Calculations on La3RhSi2 in Pnma, no. 62 with r2SCAN yield a La 5d contribution to N(E_F) in states per eV per La atom of 0.24, a La 4f contribution to N(E_F) in states per eV per La atom of 0.031, a Rh 4d contribution to N(E_F) in states per eV per Rh atom of 0.13 and a Si 3p contribution to N(E_F) in states per eV per Si atom of 0.13.
With r2SCAN, we obtain for Nb2WRh9 in P4/mmm, no. 123 a Nb 4d contribution to N(E_F) in states per eV per Nb atom of 0.23, a W 5d contribution to N(E_F) in states per eV per W atom of 0.29 and a Rh 4d contribution to N(E_F) in states per eV per Rh atom of 0.55.
With r2SCAN, we obtain for Ir2FeSi in P4/mmm, no. 123 an Ir 5d contribution to N(E_F) in states per eV per Ir atom of 0.20, a Fe 3d contribution to N(E_F) in states per eV per Fe atom of 0.60 and a Si 3p contribution to N(E_F) in states per eV per Si atom of 0.083.
With r2SCAN, we obtain for TbPdGe in Imm2, no. 44 a Tb 5d contribution to N(E_F) in states per eV per Tb atom of 0.42, a Pd 4d contribution to N(E_F) in states per eV per Pd atom of 0.21, a Ge 4s contribution to N(E_F) in states per eV per Ge atom of 0.015 and a Ge 4p contribution to N(E_F) in states per eV per Ge atom of 0.40.
With r2SCAN+rVV10, we obtain for BaInTe2 in P21/c a Ba 5d contribution to N(E_F) in states per eV per Ba atom of 0.034, an In 5s contribution to N(E_F) in states per eV per In atom of 0.15, an In 5p contribution to N(E_F) in states per eV per In atom of 0.062, a Te 5s contribution to N(E_F) in states per eV per Te atom of 0.009 and a Te 5p contribution to N(E_F) in states per eV per Te atom of 0.083.
With r2SCAN, we obtain for Y2RuSnSi in C2/m an Y 4d contribution to N(E_F) in states per eV per Y atom of 0.70, a Ru 4d contribution to N(E_F) in states per eV per Ru atom of 0.50, a Sn 5s contribution to N(E_F) in states per eV per Sn atom of 0.018, a Sn 5p contribution to N(E_F) in states per eV per Sn atom of 0.25 and a Si 3p contribution to N(E_F) in states per eV per Si atom of 0.22.
Calculations on ordered Ta0.5Nb1.5InC in P3m1, no. 156 with r2SCAN yield a Ta 5d contribution to N(E_F) in states per eV per Ta atom of 0.65, a Nb 4d contribution to N(E_F) in states per eV per Nb atom of 0.72, an In 5s contribution to N(E_F) in states per eV per In atom of 0.004, an In 5p contribution to N(E_F) in states per eV per In atom of 0.14 and a C 2p contribution to N(E_F) in states per eV per C atom of 0.065.
With r2SCAN, we obtain for Cu4CrS4 in I-42m, no. 121 a Cu 3d contribution to N(E_F) in states per eV per Cu atom of 0.099, a Cr 3d contribution to N(E_F) in states per eV per Cr atom of 0.85 and a S 3p contribution to N(E_F) in states per eV per S atom of 0.18.